Within ωB97M-V/SMD//B3LYP-D4, the aqueous cleavage of the Ge-Si bond of GeH-Si at a corner of a ten-atom cage cut from silicon and capped with H, as on a (111) face, with Si elsewhere (a cluster model of SiGe) by HF (3 further explicit waters, etchant at 1 mol/L, direct path with no adduct) (remark: this method missed its lab check) is found to have a ΔG$_{RC}$ relative to isolated reactants (T = 25 °C) of 28.5 kJ mol⁻¹, a Gibbs free energy of the transition state (Ge–F formation, Ge–Si cleavage and H transfer) relative to the separated reactants at 25 °C of 184.1 kJ mol⁻¹ and a free energy of the product complex with respect to the isolated reactants at 25 °C of 37.8 kJ mol⁻¹.

Si–O scission in SiO$_2$ by F⁻(aq) with NH$_4$⁺(aq) (cluster model: Si(OSiH$_3$)$_2$(OH)-OSiH$_3$) (3 further explicit waters, etchant at 1 mol/L, its parts already together, associative path) was studied in PBE0-D3(BJ)/SMD//B3LYP-D4 (remark: this method missed its lab check), where its ΔG$_{RC}$ relative to isolated reactants (T = 25 °C) equals 13.9 kJ mol⁻¹, its Gibbs free energy change at 25 °C from the separated reactants to transition state 1 (Si-F bond-forming step) equals 49.0 kJ mol⁻¹, its Gibbs free energy of the intermediate (adduct) relative to the separated reactants at 25 °C equals 31.5 kJ mol⁻¹, its free energy of the second transition state (Si–O bond breaking) relative to the isolated reactants at 25 °C equals 70.8 kJ mol⁻¹ and its free energy of the product complex with respect to the isolated reactants at 25 °C equals 20.9 kJ mol⁻¹.

NH$_3$-promoted Si–N hydrolysis of the silicon nitride model cluster Si(NHSiH$_3$)$_2$(OH)-NHSiH$_3$ in water (3 further explicit waters, etchant at 1 mol/L, associative path) was studied in r2SCAN-D4/SMD//B3LYP-D4 (remark: this method missed its lab check), where its ΔG$_{RC}$ relative to isolated reactants (T = 25 °C) equals 9.6 kJ mol⁻¹, its Gibbs free energy change at 25 °C from the separated reactants to transition state 1 (Si-O bond-forming step) equals 56.3 kJ mol⁻¹, its G(first intermediate, adduct) − G(separated reactants) at 25 °C equals 51.7 kJ mol⁻¹, its relative Gibbs energy of TS2 (hydrogen transfer, 25 °C, separated reactants as zero) equals 51.1 kJ mol⁻¹, its G$_{rel}$ of intermediate 2 (adduct, 25 °C, reference: reactants at infinite separation) equals 52.1 kJ mol⁻¹ and its Gibbs free energy of TS3 (H transfer) relative to the separated reactants at 25 °C equals 56.2 kJ mol⁻¹.

Si–Ge scission in SiGe by F⁻(aq) with NH$_4$⁺(aq) (cluster model: Si(GeH$_3$)(OH)$_2$-GeH$_3$) (3 further explicit waters, etchant at 1 mol/L, its parts already together, associative path) was studied in ωB97M-V/C-PCM//B3LYP-D4 (remark: this method missed its lab check), where its ΔG$_{RC}$ relative to isolated reactants (T = 25 °C) equals 8.7 kJ mol⁻¹, its Gibbs free energy change at 25 °C from the separated reactants to transition state 1 (Si-F bond-forming step) equals 30.9 kJ mol⁻¹, its G(first intermediate, adduct) − G(separated reactants) at 25 °C equals 13.5 kJ mol⁻¹, its free energy of the second transition state (Si–Ge bond breaking) relative to the isolated reactants at 25 °C equals 27.1 kJ mol⁻¹, its G(INT2) − G(separated reactants) at 25 °C (bond broken, new group on the center) equals 4.7 kJ mol⁻¹ and its Gibbs free energy of TS3 (H transfer) relative to the separated reactants at 25 °C equals 13.4 kJ mol⁻¹.

Within ωB97M-V/SMD//B3LYP-D4, the aqueous cleavage of the Si-O bond of Si(OSi(OH)3)2(OH)-OSi(OH)3 (a cluster model of SiO2) by F⁻ (3 further explicit waters, etchant at 1 mol/L, associative path) (remark: this method missed its lab check) is found to have a ΔG$_{RC}$ relative to isolated reactants (T = 25 °C) of -5.6 kJ mol⁻¹, a Gibbs free energy change at 25 °C from the separated reactants to transition state 1 (Si-F bond-forming step) of 30.2 kJ mol⁻¹, a Gibbs free energy of the intermediate (adduct) relative to the separated reactants at 25 °C of 21.4 kJ mol⁻¹, a free energy of the second transition state (Si–O bond breaking) relative to the isolated reactants at 25 °C of 52.0 kJ mol⁻¹ and a free energy of the product complex with respect to the isolated reactants at 25 °C of 20.2 kJ mol⁻¹.

Within ωB97M-V/SMD//B3LYP-D4, H$_3$O⁺-mediated Si–C bond hydrolysis in SiF$_3$–CH$_3$ (low-k SiCOH cluster model) in aqueous solution (6 further explicit waters, etchant at 1 mol/L, associative path) (remark: this method missed its lab check; probably too high, as the hydronium must stay beside the bond) is found to have a ΔG$_{RC}$ relative to isolated reactants (T = 25 °C) of 29.6 kJ mol⁻¹, a free energy of TS1 (Si–O formation with H transfer) relative to the isolated reactants at 25 °C of 56.3 kJ mol⁻¹, a Gibbs free energy of the intermediate (adduct) relative to the separated reactants at 25 °C of 52.7 kJ mol⁻¹, a ΔG$_{TS2}$ relative to the free reactants (Si-C breaking with H transfer, T = 25 °C) of 156.8 kJ mol⁻¹ and a free energy of the product complex with respect to the isolated reactants at 25 °C of -57.2 kJ mol⁻¹.

the aqueous-phase reaction of OH⁻/N(CH$_3$)$_4$⁺ with the low-k OSG model cluster Si(OSiH$_3$)$_2$(CH$_3$)–OSiH$_3$ that breaks the Si–O bond (3 further explicit waters, etchant at 1 mol/L, its parts already together, associative path) was studied in PBE0-D3(BJ)/SMD//B3LYP-D4 (remark: this method missed its lab check), where its ΔG$_{RC}$ relative to isolated reactants (T = 25 °C) equals 31.2 kJ mol⁻¹, its Gibbs free energy change at 25 °C from the separated reactants to transition state 1 (Si-O bond-forming step) equals 59.9 kJ mol⁻¹, its Gibbs free energy of the intermediate (adduct) relative to the separated reactants at 25 °C equals 23.5 kJ mol⁻¹, its free energy of the second transition state (Si–O bond breaking) relative to the isolated reactants at 25 °C equals 39.2 kJ mol⁻¹ and its free energy of the product complex with respect to the isolated reactants at 25 °C equals -13.7 kJ mol⁻¹.

aqueous Si-C hydrolysis of low-k OSG (cluster model Si(CH$_3$)$_2$(OH)-CH$_3$) (3 further explicit waters, in pure water, dissociative path) was studied in LC-ωPBE-D3(BJ)/SMD//B3LYP-D4 (remark: this method missed its lab check), where its ΔG$_{RC}$ relative to isolated reactants (T = 25 °C) equals 15.9 kJ mol⁻¹, its Gibbs energy of the first transition state relative to the separated reactants (Si-C breaks and 3 H transfers, 25 °C) equals 203.8 kJ/mol, its G$_{rel}$ of the intermediate (bond cleaved without replacement, T = 25 °C, isolated reactants as zero) equals 123.2 kJ mol⁻¹ and its free energy of the product complex with respect to the isolated reactants at 25 °C equals -80.8 kJ mol⁻¹.

Within DLPNO-CCSD(T)/CBS//B3LYP-D4 plus ωB97M-V/SMD solvation, the oxidation of the Si–H bond in SiF$_3$-H by peracetic acid in aqueous solution (3 further explicit waters, etchant at 1 mol/L, multistep oxidation) (remark: this method missed its lab check) is found to have a ΔG$_{RC}$ relative to isolated reactants (T = 25 °C) of 33.3 kJ mol⁻¹, a free energy of TS1 (Si–O formation with H transfer) relative to the isolated reactants at 25 °C of 35.9 kJ mol⁻¹, a Gibbs free energy of the intermediate (adduct) relative to the separated reactants at 25 °C of 33.0 kJ mol⁻¹, a ΔG(TS2) vs. separated reactants (O–H formation, Si–H and O–O scission, H transfer, 25 °C) of 68.2 kJ mol⁻¹ and a free energy of the product complex with respect to the isolated reactants at 25 °C of -440.6 kJ mol⁻¹.

Within ωB97M-V/SMD//B3LYP-D4, the aqueous cleavage of the Si-P bond of SiH2(OH)-PH2 (a cluster model of phosphorus-doped silicon) by HF2⁻ (3 further explicit waters, etchant at 1 mol/L, associative path) (remark: this method missed its lab check) is found to have a ΔG$_{RC}$ relative to isolated reactants (T = 25 °C) of 18.9 kJ mol⁻¹, a Gibbs free energy of the intermediate (adduct) relative to the separated reactants at 25 °C of 30.5 kJ mol⁻¹, a free-energy change from the separated reactants to the second transition state (Si–P bond scission accompanied by hydrogen transfer) at 25 °C of 38.6 kJ mol⁻¹ and a free energy of the product complex with respect to the isolated reactants at 25 °C of -84.3 kJ mol⁻¹.

OH⁻-induced splitting of Ge(SiH$_3$)$_2$F-SiH$_3$ (SiGe model cluster) at its Ge–Si bond under aqueous conditions (3 further explicit waters, etchant at 1 mol/L, associative path) was studied in LC-ωPBE-D3(BJ)/SMD//B3LYP-D4 (remark: this method missed its lab check), where its ΔG$_{RC}$ relative to isolated reactants (T = 25 °C) equals 19.6 kJ mol⁻¹, its free energy of TS1 with respect to the isolated reactants at 25 °C (Ge–O formation with 2 H transfers) equals 32.3 kJ mol⁻¹, its G(first intermediate, adduct) − G(separated reactants) at 25 °C equals -14.9 kJ mol⁻¹, its free energy of the second transition state (Ge–Si bond breaking) relative to the isolated reactants at 25 °C equals 126.5 kJ mol⁻¹, its G(INT2) − G(separated reactants) at 25 °C (bond broken, new group on the center) equals 95.6 kJ mol⁻¹ and its Gibbs free energy of TS3 (H transfer) relative to the separated reactants at 25 °C equals 100.6 kJ mol⁻¹.

Within DLPNO-CCSD(T)/CBS//B3LYP-D4 plus ωB97M-V/SMD solvation, Si-Si bond cleavage in Si(SiH$_3$)$_3$-SiH$_3$ (a cluster model of silicon) by F⁻ in aqueous solution (3 further explicit waters, etchant at 1 mol/L, direct path with no adduct) (remark: this method missed its lab check) is found to have a ΔG$_{RC}$ relative to isolated reactants (T = 25 °C) of 40.0 kJ mol⁻¹, a Gibbs energy at 25 °C of transition state 1 (Si–F formation with Si–Si scission) with respect to the infinitely separated reactants of 143.3 kJ mol⁻¹, a relative Gibbs energy ΔG of the intermediate (bond cleaved, incoming group bound to the central atom, 25 °C, separated reactants as zero) of 132.5 kJ mol⁻¹, a relative Gibbs energy of TS2 (Si-O formation and H transfer, 25 °C, separated reactants = 0) of 143.1 kJ mol⁻¹ and a free energy of the product complex with respect to the isolated reactants at 25 °C of 21.8 kJ mol⁻¹.

the cleavage of the Si–N bond of the silicon nitride cluster model Si(NH$_2$)$_2$F-NH$_2$ by H$_3$PO$_4$ in aqueous solution (3 further explicit waters, etchant at 1 mol/L, associative path) was studied in ωB97M-V/SMD//B3LYP-D4 (remark: this method missed its lab check), where its ΔG$_{RC}$ relative to isolated reactants (T = 25 °C) equals 6.4 kJ mol⁻¹, its Gibbs free energy change at 25 °C from the separated reactants to transition state 1 (Si-O bond-forming step) equals 12.0 kJ mol⁻¹, its G(first intermediate, adduct) − G(separated reactants) at 25 °C equals -35.9 kJ mol⁻¹, its relative Gibbs energy of TS2 (hydrogen transfer, 25 °C, separated reactants as zero) equals -28.2 kJ mol⁻¹, its G$_{rel}$ of intermediate 2 (adduct, 25 °C, reference: reactants at infinite separation) equals -67.4 kJ mol⁻¹ and its G(TS3, Si-O forming) − G(separated reactants) at 25 °C equals -33.0 kJ mol⁻¹.

the aqueous cleavage of the Al-N bond of Al(OH)2(H2O)-NHAl(OH)2(H2O) (a cluster model of AlN) by OH⁻ (3 further explicit waters, etchant at 1 mol/L, hydrolysis) was studied in DLPNO-CCSD(T)/CBS//B3LYP-D4 plus ωB97M-V/SMD solvation (remark: this method missed its lab check; includes the metal's uptake of water; the metal may hold too few waters; forms with a further bridge, which can be much lower, were left out), where its ΔG$_{RC}$ relative to isolated reactants (T = 25 °C) equals -57.3 kJ mol⁻¹, its G(TS) − ΣG(isolated reactants) for Al–N bond cleavage at 25 °C equals -3.5 kJ mol⁻¹ and its free energy of the product complex with respect to the isolated reactants at 25 °C equals -86.9 kJ mol⁻¹.

aqueous-phase Si–O bond scission in the SiO$_2$ cluster model Si(OSiH$_3$)$_2$(OH)-OSiH$_3$ by HF in the presence of H$_3$PO$_4$ (3 further explicit waters, etchant at 1 mol/L, its parts already together, associative path) was studied in ωB97M-V/SMD//B3LYP-D4 (remark: this method missed its lab check), where its ΔG$_{RC}$ relative to isolated reactants (T = 25 °C) equals 35.5 kJ mol⁻¹, its Gibbs free energy change at 25 °C from the separated reactants to transition state 1 (Si-F bond-forming step) equals 61.4 kJ mol⁻¹, its G(first intermediate, adduct) − G(separated reactants) at 25 °C equals 46.2 kJ mol⁻¹, its G$_{rel}$ of intermediate 2 (adduct, 25 °C, reference: reactants at infinite separation) equals 38.0 kJ mol⁻¹, its free energy of the third transition state (Si-O bond breaking) with respect to the isolated reactants at 25 °C equals 40.4 kJ mol⁻¹ and its free energy of the product complex with respect to the isolated reactants at 25 °C equals 21.7 kJ mol⁻¹.

the oxidation of the Si-Si linkage in Si(SiH$_3$)F$_2$-SiH$_3$ (a molecular model of silicon) in aqueous media with Br$_2$ as the oxidant (3 further explicit waters, etchant at 1 mol/L, one-step oxidation) was studied in LC-ωPBE-D3(BJ)/SMD//B3LYP-D4 (remark: this method missed its lab check), where its ΔG$_{RC}$ relative to isolated reactants (T = 25 °C) equals 24.2 kJ mol⁻¹, its Gibbs energy of the transition state relative to the separated reactants (Si-O forms, Si-Br forms, Si-Si breaks, Br-Br breaks and H transfer, 25 °C) equals 80.3 kJ/mol and its free energy of the product complex with respect to the isolated reactants at 25 °C equals -323.5 kJ mol⁻¹.

Si–O scission by HF(aq) in Si(OH)$_3$-OPO(OH)$_2$ (PSG cluster model) (3 further explicit waters, etchant at 1 mol/L, associative path) was studied in ωB97M-V/C-PCM//B3LYP-D4 (remark: this method missed its lab check), where its ΔG$_{RC}$ relative to isolated reactants (T = 25 °C) equals -2.5 kJ mol⁻¹, its free energy of TS1 (Si–F formation with H transfer) relative to the isolated reactants at 25 °C equals 33.8 kJ mol⁻¹, its Gibbs free energy of the intermediate (adduct) relative to the separated reactants at 25 °C equals -12.1 kJ mol⁻¹, its free energy of the second transition state (Si–O bond breaking) relative to the isolated reactants at 25 °C equals -7.3 kJ mol⁻¹ and its free energy of the product complex with respect to the isolated reactants at 25 °C equals -24.0 kJ mol⁻¹.

Within r2SCAN-D4/SMD//B3LYP-D4, titanium–oxygen bond rupture by H$_2$O$_2$ in water, with the oxygen–oxygen bond preserved, for the Ti(OH)$_3$–OSi(OH)$_3$ cluster representing titanium silicate (3 further explicit waters, etchant at 1 mol/L, a path on which the metal first binds the new group) (remark: this method missed its lab check; includes the metal's uptake of water; the metal may hold too few waters; forms with a further bridge, which can be much lower, were left out) is found to have a ΔG$_{RC}$ relative to isolated reactants (T = 25 °C) of -0.9 kJ mol⁻¹, a Gibbs free energy change at 25 °C from the separated reactants to transition state 1 (Ti-O bond-forming step) of 34.4 kJ mol⁻¹, a Gibbs free energy change from the separated reactants to the bond-intact intermediate bearing a new non-water ligand on the metal center at 25 °C of 26.0 kJ mol⁻¹, a free energy of the second transition state (Ti–O bond breaking) relative to the isolated reactants at 25 °C of 29.7 kJ mol⁻¹ and a free energy of the product complex with respect to the isolated reactants at 25 °C of -19.9 kJ mol⁻¹.

Within LC-ωPBE-D3(BJ)/SMD//B3LYP-D4, the aqueous cleavage of the Si-C bond of Si(OH)3-CH=CH2 (a cluster model of a low-k film, as made or after a plasma) by water (3 further explicit waters, in pure water, direct path with no adduct) (remark: this method missed its lab check) is found to have a ΔG$_{RC}$ relative to isolated reactants (T = 25 °C) of 17.5 kJ mol⁻¹, a Gibbs energy of the transition state relative to the separated reactants (Si-O forms, Si-C breaks and 4 H transfers, 25 °C) of 166.9 kJ/mol and a free energy of the product complex with respect to the isolated reactants at 25 °C of -72.6 kJ mol⁻¹.

Within ωB97M-V/SMD//B3LYP-D4, the reaction of NH$_3$ with Ge(SiH$_3$)(OH)$_2$–SiH$_3$ (model compound for SiGe) that cleaves the Ge–Si linkage in aqueous solution (3 further explicit waters, etchant at 1 mol/L, direct path with no adduct) (remark: this method missed its lab check) is found to have a ΔG$_{RC}$ relative to isolated reactants (T = 25 °C) of 20.4 kJ mol⁻¹, a relative Gibbs energy ΔG of the intermediate (bond cleaved, incoming group bound to the central atom, 25 °C, separated reactants as zero) of 137.8 kJ mol⁻¹, a relative Gibbs energy of TS2 (hydrogen transfer, 25 °C, separated reactants as zero) of 141.0 kJ mol⁻¹ and a free energy of the product complex with respect to the isolated reactants at 25 °C of 18.5 kJ mol⁻¹.

Within ωB97M-V/C-PCM//B3LYP-D4, HF$_2$⁻-induced splitting of Zr(OH)$_3$-OZr(OH)$_3$ (ZrO$_2$ model cluster) at its Zr–O bond under aqueous conditions (3 further explicit waters, etchant at 1 mol/L, a path on which the metal first binds the new group) (remark: this method missed its lab check; includes the metal's uptake of water; the metal may hold too few waters; forms with a further bridge, which can be much lower, were left out) is found to have a ΔG$_{RC}$ relative to isolated reactants (T = 25 °C) of -43.4 kJ mol⁻¹, a Gibbs free energy change at 25 °C from the separated reactants to transition state 1 (Zr-F bond-forming step) of -41.5 kJ mol⁻¹, a relative Gibbs energy of intermediate 1 (bond intact, new group other than H2O on the metal center, 25 °C, separated reactants = 0) of -131.4 kJ mol⁻¹, a Gibbs free energy of TS2 (Zr–F bond formation) relative to the separated reactants at 25 °C of -89.4 kJ mol⁻¹, a ΔG of the second intermediate vs. separated reactants (bond intact, new ligand other than H2O on the metal, 25 °C) of -170.7 kJ mol⁻¹ and a Gibbs free energy of TS3 (2 H transfers) relative to the separated reactants at 25 °C of -120.8 kJ mol⁻¹.

acid hydrolysis of the Ga–N bond in the GaN cluster model GaCl$_2$(H$_2$O)-NH$_2$ by aqueous H$_3$O⁺ (3 further explicit waters, etchant at 1 mol/L, hydrolysis) was studied in PBE0-D3(BJ)/SMD//B3LYP-D4 (remark: this method missed its lab check; includes the metal's uptake of water; the metal may hold too few waters), where its ΔG$_{RC}$ relative to isolated reactants (T = 25 °C) equals 9.1 kJ mol⁻¹, its Gibbs energy of the transition state relative to the separated reactants (Ga-N breaks and H transfer, 25 °C) equals 59.7 kJ/mol and its free energy of the product complex with respect to the isolated reactants at 25 °C equals -2.4 kJ mol⁻¹.

Within ωB97M-V/SMD//B3LYP-D4, aqueous Si–N bond cleavage by HF$_2$⁻ at a Si(NH$_2$)-NH corner site of the Si$_4$(NH)$_6$ cage model of silicon nitride (other corners H-terminated) (3 further explicit waters, etchant at 1 mol/L, associative path) (remark: this method missed its lab check) is found to have a ΔG$_{RC}$ relative to isolated reactants (T = 25 °C) of 22.9 kJ mol⁻¹, a Gibbs free energy change at 25 °C from the separated reactants to transition state 1 (Si-F bond-forming step) of 38.6 kJ mol⁻¹, a G(first intermediate, adduct) − G(separated reactants) at 25 °C of -14.4 kJ mol⁻¹, a G$_{rel}$ of intermediate 2 (adduct, 25 °C, reference: reactants at infinite separation) of -14.0 kJ mol⁻¹ and a free energy of the product complex with respect to the isolated reactants at 25 °C of -87.0 kJ mol⁻¹.

the reaction Si(OSiH$_3$)F$_2$-OSiH$_3$ + HO$_2$⁻ (aq, Si-O cleavage, anion O-O bond kept, SiO$_2$ cluster model) (3 further explicit waters, etchant at 1 mol/L, associative path) was studied in LC-ωPBE-D3(BJ)/SMD//B3LYP-D4 (remark: this method missed its lab check), where its ΔG$_{RC}$ relative to isolated reactants (T = 25 °C) equals 26.8 kJ mol⁻¹, its G(first intermediate, adduct) − G(separated reactants) at 25 °C equals -27.9 kJ mol⁻¹, its Gibbs free energy of TS2 (Si–O bond formation) relative to the separated reactants at 25 °C equals -2.6 kJ mol⁻¹, its G$_{rel}$ of intermediate 2 (adduct, 25 °C, reference: reactants at infinite separation) equals -5.1 kJ mol⁻¹, its Gibbs free energy of TS3 (3 H transfers) relative to the separated reactants at 25 °C equals 24.3 kJ mol⁻¹ and its Gibbs free energy of the third intermediate (adduct) relative to the separated reactants at 25 °C equals 10.2 kJ mol⁻¹.